First-principles data

When Al₂Be₃Sr₂O₈ (Pmn2₁, #31) is calculated with r2SCAN, the total magnetic moment per atom is 0.0 Bohr magnetons per atom. We ran r2SCAN+D4 on ZnSiO₄H₂ (P2/c, #13) and found that its total magnetic moment per atom is 0.0 Bohr magnetons per atom. When TiSr₂LiN₃ (P4/nmm, #129) is calculated with r2SCAN, the total magnetic moment per atom is 0.0 Bohr magnetons per atom. We ran r2SCAN+rVV10 on Al₃Zn₁₃ (P6̄m2, #187) and found that its total magnetic moment per atom is 0.0 Bohr magnetons per atom. When Cs4RbBiNbO3 (Pnnm) is calculated with r2SCAN+rVV10, the total magnetic moment per atom is 0.0 Bohr magnetons per atom. We ran r2SCAN on Ir₂Al₂La₃SrO₁₂ (P1, #1) and found that its total magnetic moment per atom is 0.0 Bohr magnetons per atom. When Cu₈NiCo₃ (P3m1, #156) is calculated with r2SCAN (remark: the magnetic order is undecided), the total magnetic moment per atom is 0.5 Bohr magnetons per atom. We ran r2SCAN+rVV10 on LiPr2BN2Te2 (C2) (remark: 4f moments left out; the magnetic order is undecided) and found that its total magnetic moment per atom is 0.0 Bohr magnetons per atom. When Zr₁₅CuBi₁₆O₅₆ (P1, #1) is calculated with r2SCAN (remark: the magnetic order is undecided), the total magnetic moment per atom is 0.0 Bohr magnetons per atom. When Na2AgAl13Te20 (P1) is calculated with r2SCAN, the total magnetic moment per atom is 0.0 Bohr magnetons per atom. When (CO2)(PF5)2 (R-3m) is calculated with r2SCAN+rVV10, the total magnetic moment per atom is 0.0 Bohr magnetons per atom. When SrPt4P6 (P21/c) is calculated with r2SCAN, the total magnetic moment per atom is 0.0 Bohr magnetons per atom.